Computed values

ωB97M(2)//PBE0-D3(BJ) run on gaseous Co(iPr-dad)2, iPr-dad: 1,4-diisopropyl-1,4-diazabutadiene finished: energy of the broken-symmetry quartet relative to the broken-symmetry doublet = 36.2 kJ/mol